DFT results

We ran r²SCAN+SOC on the Sn_{Zr} defect in hexagonal Zr2S [No. 194] (on 1 of 16 sublattice sites) and found that its energy of substitution is 1.12 eV. When the S_{O} defect (site 2 of 3) in orthorhombic Ba2Sc2O5 [No. 55] (on 1 of 20 sublattice sites) is calculated with r²SCAN+D3(BJ)-ATM, the energy of substitution is 3.08 eV. When the Ge_{Ga} defect (site 6 of 7) in rhombohedral Ga7P6As [No. 160] (on 1 of 21 sublattice sites) is calculated with PBEsol+D3(BJ) (remark: doubtful: it includes the strain energy of another functional's geometry), the energy of substitution is 1.52 eV. We ran rVV10 on the P_{Se} defect (site 9 of 10) in trigonal TaTi2Sn2Se10 [No. 156] (on 1 of 30 sublattice sites) and found that its energy of substitution is 1.33 eV. When the La_{Y} defect in tetragonal Y2RuAgC [No. 123] (on 1 of 12 sublattice sites) is calculated with r²SCAN+SOC (remark: doubtful: it includes the strain energy of another functional's geometry), the energy of substitution is 0.52 eV. We ran r2SCAN on the Si_{I} defect (site 2 of 4) in triclinic NaAuI4O12 [No. 1] (on 1 of 8 sublattice sites) and found that its energy of substitution is -4.87 eV. When the In_{Ge} defect in orthorhombic ZnGeO3 [No. 62] (on 1 of 8 sublattice sites) is calculated with PBEsol, the energy of substitution is 2.51 eV. We ran HSE06 on the Ga_{Zn} defect in rhombohedral BaIrNiZn [No. 160] (on 1 of 8 sublattice sites) and found that its energy of substitution is -0.60 eV. When the Ge_{P} defect in monoclinic Zn3PBrI2 [No. 6] (on 1 of 4 sublattice sites) is calculated with MS0 (remark: doubtful: it includes the strain energy of another functional's geometry), the energy of substitution is 2.19 eV. We ran GAM on the Ga_{C} defect (site 1 of 3) in monoclinic B4C [No. 8] (on 1 of 12 sublattice sites) (remark: doubtful: it includes the strain energy of another functional's geometry) and found that its energy of substitution is 4.09 eV. When the Ga_{Al} defect in cubic Ti7Al [No. 225] (on 1 of 4 sublattice sites) is calculated with r2SCAN, the energy of substitution is -0.17 eV. We ran PET-OMat-S (machine-learned potential) on the Sb_{Sn} defect in orthorhombic Ba5In2Sn [No. 69] (on 1 of 4 sublattice sites) and found that its energy of substitution is -0.85 eV. We ran PBEsol on the Sb_{S} defect (site 1 of 2) in orthorhombic YCuS2 [No. 19] (on 1 of 16 sublattice sites) and found that its energy of substitution is 3.25 eV. We ran r2SCAN on Te substituting for Se (site 1 of 3) in MgZr4Se8 [C2/m] (1 in 16) and found that its energy of substitution is 0.90 eV. When the Co_{Ni} defect in O1-NiO2 (on 1 of 18 sublattice sites) is calculated with r²SCAN+rVV10, the energy of substitution is -0.40 eV. When the Cu_{Zn} defect in cubic Ti3Zn2O [No. 213] (on 1 of 8 sublattice sites) is calculated with MACE-MPA-0 (machine-learned potential), the energy of substitution is 0.13 eV.